Computed values

[DFT-r2SCAN] TaLaSi3 in #194: calculated band gap Eg = 0.0 eV